Computed values

Calculations on an interstitial Ir atom in monoclinic HfO$_{2}$ (net spin 0 μB at charge +3 and 1 μB at charge +2) with HSE06 + one-dimensional multiphonon theory (remark: a lower electronic state was found; from an extrapolated curve; other routes probably dominate; such values missed their lab check badly, and real capture can be far faster) yield a σ$_{n}$(T = 300 K) for direct multiphonon capture of an electron at a defect of charge +3 of 2.2e-20 cm², a σ$_{n}$(T = 150 K) for direct multiphonon capture of an electron at a defect of charge +3 of 1.2e-20 cm², a σ$_{n}$(T = 450 K) for direct multiphonon capture of an electron at a defect of charge +3 of 4.5e-20 cm², an electron capture coefficient C$_{n}$ at 300 K by direct multiphonon capture, initial charge state +3 of 2e-13 cm³/s and a thermal activation energy of σ$_{n}$ near 300 K, electron capture at q = +3 of 0.04 eV.

Calculations on C on the N site in β-N$_{4}$Si$_{3}$ (on the N site with 3 Si neighbours at a mean 1.73 Å, net spin 1 μB at charge 0 and 0 μB at charge -1, in a metastable form at charge -1) with r²SCAN + one-dimensional multiphonon theory with HSE06 coupling (remark: from an extrapolated curve; other routes probably dominate; such values missed their lab check badly, and real capture can be far faster) yield a hole trapping cross-section at 300 K, direct multiphonon mechanism, trap charge -1 before capture of 1.7e-16 cm².